Computed values

| crystal | symmetry | case | functional | remark | result |
|---|---|---|---|---|---|
| CsTe<sub>2</sub>O<sub>6</sub> | Fd-3m | neutral interstitial Xe (Xe<sub>i</sub>), 36-atom host supercell | r2SCAN | doubtful: the cells may differ in a second way, such as a distortion that only some of them made, so their differences needn't come from the stated change | N(E) within ~0.4 eV of E<sub>F</sub> 0.011 states/eV per atom |
| Ca<sub>2</sub>Ni<sub>3</sub>GaSi<sub>4</sub> | C222 | Co on the Ni site (CoNi) (4-fold site), 1 in every 9 substituted | PBEsol | doubtful: it relaxed to a cell whose proportions differ from the given one's by over 8% | N(E) within ~0.4 eV of E<sub>F</sub> 0.435 states/eV per atom |
| MgY<sub>2</sub>Pd<sub>3</sub>Al<sub>4</sub> | P-4m2 | - | HSE06 | - | N(E) within ~0.4 eV of E<sub>F</sub> 0.470 states/eV per atom |
| Fe<sub>2</sub>RhAu | P4/mmm | Cu on the Au site (CuAu), 1 in every 8 substituted | PBEsol | - | N(E) within ~0.4 eV of E<sub>F</sub> 0.837 states/eV per atom; degree of spin polarisation around E<sub>F</sub> -29.36 %; total magnetization of the cell 52.33 μ_B; max. atomic spin moment m<sub>s</sub> 2.904 μ_B |
| Y<sub>10</sub>Sn<sub>3</sub>Te<sub>3</sub> | P-62m | neutral Y vacancy defect (VY) (next to 3 Sn, 3 Te and 2 Y), 32-atom host supercell | r2SCAN | - | N(E) within ~0.4 eV of E<sub>F</sub> 0.676 states/eV per atom |
| Cd<sub>4</sub>SnS<sub>3</sub>Te<sub>2</sub> | Cm | neutral Cd vacancy defect (VCd) (site 4 of 4), 30-atom host supercell | HSE06 | - | N(E) within ~0.4 eV of E<sub>F</sub> 0.189 states/eV per atom |
| Sc<sub>6</sub>CuTe<sub>2</sub> | P-62m | I on the Te site (ITe), 1 in every 6 substituted | PBEsol | - | N(E) within ~0.4 eV of E<sub>F</sub> 1.073 states/eV per atom |
| Lu<sub>5</sub>Ge<sub>3</sub>O | P6<sub>3</sub>/mcm | neutral Ge vacancy defect (VGe), 36-atom host supercell | AM05 | - | N(E) within ~0.4 eV of E<sub>F</sub> 0.451 states/eV per atom |